We ran HSE06 on r2SCAN geometries on an In atom (neighbours O at 2.07, 2.14, 2.20, 2.24, 2.40 and 2.51 Å; H at 2.13 Å; nearest metal In at 3.21 Å; 2.13 Å from the defect) at interstitial H (charge 0; as H on metal; nearest metals Zn at 1.7 Å, In at 2.1 Å, In at 2.7 Å, In at 3.1 Å and Ga at 3.3 Å) in non-crystalline InGaZnO4 (remark: a learned potential made the glass; the structure isn't a minimum in HSE06; this method's Ga and In couplings were 30 to 70% too small in two measured radicals; the isotropic part lacks core polarization; this form is never the stable one in HSE06) and found that its A_iso(¹¹⁵In) is -206 MHz, its smallest-magnitude principal value of the ¹¹⁵In hyperfine tensor is -180 MHz, its intermediate-magnitude principal value of the ¹¹⁵In hyperfine tensor is -218 MHz and its ¹¹⁵In hyperfine coupling tensor principal component (largest in magnitude) is -222 MHz.
When an In atom (neighbours O at 2.11, 2.14, 2.15, 2.16 and 2.18 Å; nearest metal Zn at 3.08 Å; 2.1 Å from the defect) at an O vacancy (charge +1; the missing O was bonded to 2 In and 1 Ga; nearest metals In at 1.8 Å, In at 2.1 Å, Ga at 2.3 Å, In at 3.0 Å and Ga at 3.4 Å) in amorphous In-Ga-Zn oxide (In:Ga:Zn = 3:2:1) is calculated with HSE06 on r2SCAN geometries (remark: not checked against measurements; a learned potential made the glass; it may ionize in a larger cell; this method's Ga and In couplings were 30 to 70% too small in two measured radicals; the isotropic part lacks core polarization; this form is never the stable one in HSE06), the A_iso(¹¹⁵In) is 245 MHz, the smallest-magnitude principal value of the ¹¹⁵In hyperfine tensor is 228 MHz, the intermediate-magnitude principal value of the ¹¹⁵In hyperfine tensor is 231 MHz and the ¹¹⁵In hyperfine coupling tensor principal component (largest in magnitude) is 276 MHz.
We ran LAK on r2SCAN geometries on an In atom (neighbours O at 2.05, 2.05, 2.08 and 2.10 Å; nearest metal Zn at 3.06 Å; 2.52 Å from the defect) at an O vacancy (charge +1; the missing O was bonded to 4 In; nearest metals In at 1.9 Å, In at 2.0 Å, In at 2.5 Å, Zn at 2.9 Å and In at 3.0 Å) in a-InZnO (In:Zn = 1:2) (remark: not checked against measurements; a learned potential made the glass; it may ionize in a larger cell; the isotropic part lacks core polarization; this form is never the stable one in HSE06) and found that its A_iso(¹¹⁵In) is 4.6 MHz, its smallest-magnitude principal value of the ¹¹⁵In hyperfine tensor is 1.9 MHz, its intermediate-magnitude principal value of the ¹¹⁵In hyperfine tensor is 3.0 MHz and its ¹¹⁵In hyperfine coupling tensor principal component (largest in magnitude) is 8.9 MHz.
We ran LAK on r2SCAN geometries on an In atom (neighbours O at 2.15, 2.22, 2.25, 2.26, 2.28 and 2.31 Å; nearest metal In at 3.31 Å; 4.7 Å from the defect) at an O vacancy (charge +1; the missing O was bonded to 3 In and 1 Ga; nearest metals Ga at 1.9 Å, In at 2.1 Å, In at 2.4 Å, In at 2.5 Å and In at 3.7 Å) in a-InGaO (In:Ga = 3:1) (remark: not checked against measurements; a learned potential made the glass; the isotropic part lacks core polarization; this form is never the stable one in HSE06) and found that its A_iso(¹¹⁵In) is 93.0 MHz, its smallest-magnitude principal value of the ¹¹⁵In hyperfine tensor is 88.0 MHz, its intermediate-magnitude principal value of the ¹¹⁵In hyperfine tensor is 89.0 MHz and its ¹¹⁵In hyperfine coupling tensor principal component (largest in magnitude) is 102 MHz.
When an In atom (neighbours O at 2.09, 2.14, 2.16, 2.18, 2.21 and 2.31 Å; nearest metal In at 3.16 Å; 4.62 Å from the defect) at an O vacancy (charge +1; the missing O was bonded to 1 In, 2 Ga and 1 Zn; nearest metals Ga at 1.8 Å, In at 1.9 Å, Ga at 2.5 Å, Zn at 2.6 Å and Ga at 3.8 Å) in amorphous In-Ga-Zn oxide (In:Ga:Zn = 1:2:1) is calculated with r²SCAN (remark: not checked against measurements; a learned potential made the glass; this method's Ga and In couplings were 30 to 70% too small in two measured radicals; the isotropic part lacks core polarization; this form is never the stable one in HSE06), the A_iso(¹¹⁵In) is 79.0 MHz, the smallest-magnitude principal value of the ¹¹⁵In hyperfine tensor is 76.1 MHz, the intermediate-magnitude principal value of the ¹¹⁵In hyperfine tensor is 76.5 MHz and the ¹¹⁵In hyperfine coupling tensor principal component (largest in magnitude) is 84.5 MHz.
We ran LAK on r2SCAN geometries on an In atom (neighbours O at 2.05, 2.16, 2.16, 2.18 and 2.39 Å; nearest metal Zn at 3.05 Å; 2.12 Å from the defect) at an O vacancy (charge +1; the missing O was bonded to 2 In and 1 Ga; nearest metals In at 1.7 Å, In at 2.1 Å, Ga at 2.1 Å, Ga at 3.2 Å and Zn at 3.4 Å) in In-Ga-Zn oxide (amorphous, 2:1:2 metal atomic ratio) (remark: not checked against measurements; a learned potential made the glass; it may ionize in a larger cell; the isotropic part lacks core polarization; this form is never the stable one in HSE06) and found that its A_iso(¹¹⁵In) is 748 MHz, its smallest-magnitude principal value of the ¹¹⁵In hyperfine tensor is 703 MHz, its intermediate-magnitude principal value of the ¹¹⁵In hyperfine tensor is 708 MHz and its ¹¹⁵In hyperfine coupling tensor principal component (largest in magnitude) is 833 MHz.
When an In atom (neighbours O at 2.08, 2.14, 2.16, 2.18 and 2.25 Å; nearest metal In at 3.27 Å; 4.51 Å from the defect) at an O vacancy (charge +1; the missing O was bonded to 2 In and 1 Ga; nearest metals In at 1.9 Å, In at 2.1 Å, Ga at 2.3 Å, In at 3.3 Å and In at 3.7 Å) in In-Ga-Zn oxide (amorphous, 3:1:2 metal atomic ratio) is calculated with r²SCAN (remark: not checked against measurements; a learned potential made the glass; it may ionize in a larger cell; this method's Ga and In couplings were 30 to 70% too small in two measured radicals; the isotropic part lacks core polarization; this form is never the stable one in HSE06), the A_iso(¹¹⁵In) is 141 MHz, the smallest-magnitude principal value of the ¹¹⁵In hyperfine tensor is 138 MHz, the intermediate-magnitude principal value of the ¹¹⁵In hyperfine tensor is 139 MHz and the ¹¹⁵In hyperfine coupling tensor principal component (largest in magnitude) is 146 MHz.
When an In atom (neighbours O at 2.06, 2.13, 2.20, 2.26 and 2.33 Å; nearest metal Zn at 3.05 Å; 2.18 Å from the defect) with the most spin in its sphere at an O vacancy (charge +1; the missing O was bonded to 4 In; nearest metals In at 2.2 Å, In at 2.3 Å, In at 2.4 Å, In at 2.5 Å and In at 3.2 Å) in In-Ga-Zn oxide (amorphous, 4:2:3 metal atomic ratio) is calculated with HSE06 on r2SCAN geometries (remark: not checked against measurements; a learned potential made the glass; it may ionize in a larger cell; this method's Ga and In couplings were 30 to 70% too small in two measured radicals; the isotropic part lacks core polarization; this form is never the stable one in HSE06), the A_iso(¹¹⁵In) is 1404 MHz, the smallest-magnitude principal value of the ¹¹⁵In hyperfine tensor is 1376 MHz, the intermediate-magnitude principal value of the ¹¹⁵In hyperfine tensor is 1377 MHz and the ¹¹⁵In hyperfine coupling tensor principal component (largest in magnitude) is 1458 MHz.
We ran r²SCAN on an In atom (neighbours O at 2.02, 2.08, 2.09, 2.11 and 2.20 Å; nearest metal In at 3.08 Å; 5.28 Å from the defect) at an O vacancy (charge +1; the missing O was bonded to 2 In and 2 Ga; nearest metals Ga at 1.8 Å, In at 2.5 Å, Ga at 2.6 Å, In at 2.8 Å and Ga at 3.4 Å) in a-InGaO (In:Ga = 2:1) (remark: not checked against measurements; a learned potential made the glass; it may ionize in a larger cell; this method's Ga and In couplings were 30 to 70% too small in two measured radicals; the isotropic part lacks core polarization; this form is never the stable one in HSE06) and found that its A_iso(¹¹⁵In) is 131 MHz, its smallest-magnitude principal value of the ¹¹⁵In hyperfine tensor is 126 MHz, its intermediate-magnitude principal value of the ¹¹⁵In hyperfine tensor is 126 MHz and its ¹¹⁵In hyperfine coupling tensor principal component (largest in magnitude) is 140 MHz.
When an In atom (neighbours O at 2.12, 2.13, 2.17 and 2.26 Å; nearest metal In at 3.16 Å; 2.06 Å from the defect) with the most spin in its sphere at an O vacancy (charge +1; the missing O was bonded to 2 In and 1 Zn; nearest metals In at 2.1 Å, In at 2.3 Å, Zn at 2.3 Å, In at 3.0 Å and In at 3.2 Å) in In-Ga-Zn oxide (amorphous, 2:1:3 metal atomic ratio) is calculated with r²SCAN (remark: not checked against measurements; a learned potential made the glass; this method's Ga and In couplings were 30 to 70% too small in two measured radicals; the isotropic part lacks core polarization; this form is never the stable one in HSE06), the A_iso(¹¹⁵In) is 3321 MHz, the smallest-magnitude principal value of the ¹¹⁵In hyperfine tensor is 3243 MHz, the intermediate-magnitude principal value of the ¹¹⁵In hyperfine tensor is 3244 MHz and the ¹¹⁵In hyperfine coupling tensor principal component (largest in magnitude) is 3475 MHz.
When an In atom (neighbours O at 2.11, 2.12, 2.17, 2.20, 2.23 and 2.48 Å; nearest metal Ga at 3.01 Å; 5.54 Å from the defect) at an O vacancy (charge +1; the missing O was bonded to 2 Ga and 1 Zn; nearest metals Ga at 1.7 Å, Zn at 2.9 Å, Ga at 3.0 Å, Ga at 3.1 Å and Ga at 3.3 Å) in amorphous In-Ga-Zn oxide (In:Ga:Zn = 1:3:2) is calculated with LAK on r2SCAN geometries (remark: not checked against measurements; a learned potential made the glass; the isotropic part lacks core polarization; this form is never the stable one in HSE06), the A_iso(¹¹⁵In) is 47.7 MHz, the smallest-magnitude principal value of the ¹¹⁵In hyperfine tensor is 46.2 MHz, the intermediate-magnitude principal value of the ¹¹⁵In hyperfine tensor is 46.3 MHz and the ¹¹⁵In hyperfine coupling tensor principal component (largest in magnitude) is 50.6 MHz.
We ran LAK on r2SCAN geometries on an In atom (neighbours O at 2.16, 2.21, 2.22, 2.24, 2.25 and 2.29 Å; nearest metal Ga at 3.13 Å; 4.91 Å from the defect) at an O vacancy (charge +1; the missing O was bonded to 1 In, 1 Ga and 1 Zn; nearest metals Zn at 1.7 Å, Ga at 2.0 Å, In at 2.2 Å, Ga at 2.8 Å and Zn at 3.5 Å) in In-Ga-Zn oxide (amorphous, 2:1:1 metal atomic ratio) (remark: not checked against measurements; a learned potential made the glass; it may ionize in a larger cell; the isotropic part lacks core polarization; this form is never the stable one in HSE06) and found that its A_iso(¹¹⁵In) is 38.3 MHz, its smallest-magnitude principal value of the ¹¹⁵In hyperfine tensor is 36.7 MHz, its intermediate-magnitude principal value of the ¹¹⁵In hyperfine tensor is 37.0 MHz and its ¹¹⁵In hyperfine coupling tensor principal component (largest in magnitude) is 41.1 MHz.
We ran r²SCAN on an In atom (neighbours O at 2.07, 2.13, 2.14, 2.31, 2.40 and 2.44 Å; nearest metal In at 3.11 Å; 4.79 Å from the defect) at an O vacancy (charge +1; the missing O was bonded to 3 In; nearest metals In at 2.0 Å, In at 2.0 Å, In at 2.4 Å, Ga at 3.2 Å and In at 3.5 Å) in amorphous In-Ga oxide (In:Ga = 1:1) (remark: not checked against measurements; a learned potential made the glass; this method's Ga and In couplings were 30 to 70% too small in two measured radicals; the isotropic part lacks core polarization; this form is never the stable one in HSE06) and found that its A_iso(¹¹⁵In) is 124 MHz, its smallest-magnitude principal value of the ¹¹⁵In hyperfine tensor is 120 MHz, its intermediate-magnitude principal value of the ¹¹⁵In hyperfine tensor is 120 MHz and its ¹¹⁵In hyperfine coupling tensor principal component (largest in magnitude) is 133 MHz.
We ran r²SCAN on an In atom (neighbours O at 2.03, 2.03, 2.08 and 2.12 Å; nearest metal Zn at 3.13 Å; 2.14 Å from the defect) at an O vacancy (charge +1; the missing O was bonded to 1 In and 3 Zn; nearest metals Zn at 1.7 Å, Zn at 1.9 Å, In at 2.1 Å, Zn at 2.5 Å and Ga at 3.6 Å) in In-Ga-Zn oxide (amorphous, 1:1:4 metal atomic ratio) (remark: not checked against measurements; a learned potential made the glass; it may ionize in a larger cell; this method's Ga and In couplings were 30 to 70% too small in two measured radicals; the isotropic part lacks core polarization; this form is never the stable one in HSE06) and found that its A_iso(¹¹⁵In) is 402 MHz, its smallest-magnitude principal value of the ¹¹⁵In hyperfine tensor is 377 MHz, its intermediate-magnitude principal value of the ¹¹⁵In hyperfine tensor is 382 MHz and its ¹¹⁵In hyperfine coupling tensor principal component (largest in magnitude) is 446 MHz.
We ran LAK on r2SCAN geometries on an In atom (neighbours O at 2.10, 2.18, 2.21 and 2.21 Å; nearest metal In at 3.06 Å; 1.88 Å from the defect) with the most spin in its sphere at an O vacancy holding one H (charge 0; as H on metal; the missing O was bonded to 3 In; nearest metals In at 1.9 Å, In at 2.1 Å, In at 2.5 Å, Zn at 2.6 Å and In at 3.6 Å) in In-Ga-Zn oxide (amorphous, 3:1:1 metal atomic ratio) (remark: not checked against measurements; a learned potential made the glass; the isotropic part lacks core polarization; this form is never the stable one in HSE06) and found that its A_iso(¹¹⁵In) is 2516 MHz, its smallest-magnitude principal value of the ¹¹⁵In hyperfine tensor is 2429 MHz, its intermediate-magnitude principal value of the ¹¹⁵In hyperfine tensor is 2430 MHz and its ¹¹⁵In hyperfine coupling tensor principal component (largest in magnitude) is 2689 MHz.